First-principles data

formula & space group & case & functional & remark & result \\
\hline
Bi17Te2 & R-3m & - & r²SCAN+rVV10 & - & width of the energy window where the principal components of Re ε differ in sign 0.00 eV; C* (CIE L*C*h) 4; perceptual lightness L* 89; redness (a*) 1; colour coordinate b* -4; smallest eigenvalue of the plasma frequency tensor 1.61 eV \\
GaNi3Ge2 & P6/mmm & spin-orbit: if heavy & phonons alone in r²SCAN, at 300 K & - & phonon-limited electrical resistivity at room temperature (r2SCAN, including any spin-orbit correction) 12.13 μΩ·cm; electron MFP at room temperature (r²SCAN, incl. SOC correction if any) 12.1 nm \\
Mg2Re2Te5 & R-3 & (01-12) surface & r²SCAN & - & ionization potential 4.57 eV \\
Sn3As4 & R-3m & start: r²SCAN & G0W0 from r²SCAN & - & hot-electron lifetime at 2 eV (G0W0) 11.0 fs; mean free path for inelastic scattering of 2 eV electrons at the G0W0 level 10.5 nm; G0W0 hole lifetime at 2 eV 11.8 fs; inelastic scattering length of holes at 2 eV in the G0W0 approximation 9.7 nm; mean free path for inelastic scattering of 5 eV electrons at the G0W0 level 2.4 nm \\
CuLiO2 & Fd-3m & - & r²SCAN+U & - & bulk modulus 139 GPa \\
Sn2Na2S3 & I2_13 & - & r²SCAN & - & mean atomic volume 25.1 Å3/atom \\
Cu3H2 & R-3c & - & r²SCAN & - & shear elastic modulus 44 GPa; elastic modulus 120 GPa \\
Sr3Nb4O8Te & C2/m & - & PBEsol & - & shear elastic modulus 56 GPa; elastic modulus 145 GPa \\
CuPt4La & P-6m2 & - & r²SCAN & - & calculated Eg 0.00 eV \\
BeAg2GeTe4 & I-4 & temperature: 300 & r²SCAN+rVV10 & - & phonon thermal conductivity along the c axis at room temperature from r2SCAN Boltzmann transport calculations 1.34 W/m·K \\
LiNi3Zn2 & P-3m1 & - & r²SCAN & - & mean atomic volume 11.2 Å3/atom \\
Al2CTe & P4_12_12 & - & r²SCAN & - & bulk modulus 89 GPa \\
Cd5Ga2Sb2S5 & Imm2 & - & HSE06 & - & calculated smallest valence-to-conduction band separation at the same k-point 1.22 eV; calculated fundamental gap including spin–orbit effects 1.18 eV \\
TlGeTe2(321) & I4/mcm & - & r²SCAN+rVV10 & perhaps lowered by a distortion & surface formation energy 0.34 J m⁻² \\
Cs2LiTaO4 & Cmc21 & - & HSE06 & - & magnetic moment per atom 0.00 μB/atom \\
SnHgK2Te4 & I-4 & - & r²SCAN & - & electronic dielectric permittivity εel (r2SCAN meta-GGA) 6.52 \\